DFT results

r2SCAN+rVV10 shifted to the HSE06 gap run on ScCs2I5 [I4mm] finished: onset of direct absorption at 1 per μm = 3.80 eV, computed onset above band gap = 0.13 eV, onset of direct absorption at 10 per μm = 3.90 eV, direct absorption at 589 nm = 0.00 per μm, efficiency of an ideal solar cell 0.5 μm thick by direct absorption = 0.4 %
r2SCAN+rVV10 shifted to the HSE06 gap run on CsRbIn2Cl4 [P2/m] finished: onset of direct absorption at 1 per μm = 3.98 eV, computed onset above band gap = 0.69 eV, onset of direct absorption at 10 per μm = 4.34 eV, direct absorption at 589 nm = 0.00 per μm, efficiency of an ideal solar cell 0.5 μm thick by direct absorption = 0.3 %
r2SCAN shifted to the HSE06 gap run on LiHSeO3 [P212121] finished: onset of direct absorption at 1 per μm = 6.20 eV, computed onset above band gap = 0.27 eV, onset of direct absorption at 10 per μm = 6.24 eV, direct absorption at 589 nm = 0.00 per μm, efficiency of an ideal solar cell 0.5 μm thick by direct absorption = 0.0 %
r2SCAN+rVV10 shifted to the HSE06 gap run on Cu(NH3)5F2·NH3 [P21] finished: onset of direct absorption at 1 per μm = 4.12 eV, computed onset above band gap = 0.02 eV, onset of direct absorption at 10 per μm = 5.02 eV, direct absorption at 589 nm = 0.00 per μm, efficiency of an ideal solar cell 0.5 μm thick by direct absorption = 0.0 %
r2SCAN+rVV10 shifted to the HSE06 gap run on RbCaInCl4 [I4mm] finished: onset of direct absorption at 1 per μm = 4.47 eV, computed onset above band gap = 0.00 eV, onset of direct absorption at 10 per μm = 4.54 eV, direct absorption at 589 nm = 0.00 per μm, efficiency of an ideal solar cell 0.5 μm thick by direct absorption = 0.0 %
r2SCAN+rVV10 shifted to the HSE06 gap run on Tl6PbCl8 [R-3] finished: onset of direct absorption at 1 per μm = 4.12 eV, computed onset above band gap = 0.06 eV, onset of direct absorption at 10 per μm = 4.19 eV, direct absorption at 589 nm = 0.00 per μm, efficiency of an ideal solar cell 0.5 μm thick by direct absorption = 0.0 %
r2SCAN shifted to the HSE06 gap run on Bi2Si3O9 [P63/m] finished: onset of direct absorption at 1 per μm = 5.83 eV, computed onset above band gap = 0.74 eV, onset of direct absorption at 10 per μm = 6.25 eV, direct absorption at 589 nm = 0.00 per μm, efficiency of an ideal solar cell 0.5 μm thick by direct absorption = 0.0 %
r2SCAN shifted to the HSE06 gap run on CaBi2B4O10 [P-1] finished: onset of direct absorption at 1 per μm = 4.91 eV, computed onset above band gap = 0.03 eV, onset of direct absorption at 10 per μm = 5.03 eV, direct absorption at 589 nm = 0.00 per μm, efficiency of an ideal solar cell 0.5 μm thick by direct absorption = 0.0 %
r2SCAN+rVV10 shifted to the HSE06 gap run on UBr2Cl2 [C2/m] finished: onset of direct absorption at 1 per μm = 3.00 eV, computed onset above band gap = 0.04 eV, onset of direct absorption at 10 per μm = 4.71 eV, direct absorption at 589 nm = 0.00 per μm, efficiency of an ideal solar cell 0.5 μm thick by direct absorption = 4.2 %
r2SCAN shifted to the HSE06 gap run on Sr4LaO(BO3)3 [Cm] finished: onset of direct absorption at 1 per μm = 6.53 eV, computed onset above band gap = 0.81 eV, onset of direct absorption at 10 per μm = 6.99 eV, direct absorption at 589 nm = 0.00 per μm, efficiency of an ideal solar cell 0.5 μm thick by direct absorption = 0.0 %
r2SCAN shifted to the HSE06 gap run on BiAsO4 [Pmn21] finished: onset of direct absorption at 1 per μm = 4.51 eV, computed onset above band gap = 0.07 eV, onset of direct absorption at 10 per μm = 4.82 eV, direct absorption at 589 nm = 0.00 per μm, efficiency of an ideal solar cell 0.5 μm thick by direct absorption = 0.0 %
r2SCAN+U+rVV10 shifted to the HSE06 gap run on FeCsBr4 [Pnma] finished: onset of direct absorption at 1 per μm = 3.13 eV, computed onset above band gap = 0.05 eV, onset of direct absorption at 10 per μm = 3.29 eV, direct absorption at 589 nm = 0.00 per μm, efficiency of an ideal solar cell 0.5 μm thick by direct absorption = 3.3 %
r2SCAN+rVV10 shifted to the HSE06 gap run on rutile-type CaBr2 [P42/mnm] finished: onset of direct absorption at 1 per μm = 6.36 eV, computed onset above band gap = 0.55 eV, onset of direct absorption at 10 per μm = 6.74 eV, direct absorption at 589 nm = 0.00 per μm, efficiency of an ideal solar cell 0.5 μm thick by direct absorption = 0.0 %
r2SCAN shifted to the HSE06 gap run on NbPrO4 [C2/c] (remark: 4f levels left out) finished: onset of direct absorption at 1 per μm = 5.41 eV, computed onset above band gap = 0.07 eV, onset of direct absorption at 10 per μm = 5.81 eV, direct absorption at 589 nm = 0.00 per μm, efficiency of an ideal solar cell 0.5 μm thick by direct absorption = 0.0 %
r2SCAN+rVV10 shifted to the HSE06 gap run on HfNa2I6 [R-3] finished: onset of direct absorption at 1 per μm = 3.18 eV, computed onset above band gap = 0.09 eV, onset of direct absorption at 10 per μm = 3.39 eV, direct absorption at 589 nm = 0.00 per μm, efficiency of an ideal solar cell 0.5 μm thick by direct absorption = 2.9 %
r2SCAN shifted to the HSE06 gap run on Gd2CN3Cl [Cmmm] finished: onset of direct absorption at 1 per μm = 3.60 eV, computed onset above band gap = 0.75 eV, onset of direct absorption at 10 per μm = 4.26 eV, direct absorption at 589 nm = 0.00 per μm, efficiency of an ideal solar cell 0.5 μm thick by direct absorption = 1.3 %